first transition state in the aqueous cleavage of the Ti-O bond of TiF3-OSi(OH)3 (a cluster model of a silicate of Ti) by HCl, 3 further explicit waters, etchant at 1 mol/L, its parts already together, a path on which the metal first binds the new group; at this point: Ti-Cl forms
functional: B3LYP-D4/C-PCM
Ti-O distance (bond to the leaving group): 1.817 Å
magnitude of the imaginary frequency: 52 cm-1
Ti-Cl distance (forming bond): 3.520 Å
angle between the forming bond and the bond to the leaving group: 73 degrees

protonolysis reaction Ti(CH<sub>3</sub>)Cl<sub>3</sub> + CH<sub>3</sub>CH(CH<sub>3</sub>)OH → Ti(CH<sub>3</sub>CH(CH<sub>3</sub>)O)(CH<sub>3</sub>)Cl<sub>2</sub> + HCl in the gas phase
functional: ωB97X-D3(BJ)
Ti-O distance (new bond in the first product): 1.73 Å
Ti-O Mayer bond order (new bond in the first product): 1.15
Hirshfeld charge on the Ti in the first product: 0.49 e
H-Cl distance (new bond in the second product): 1.28 Å
H-Cl Mayer bond order (new bond in the second product): 0.99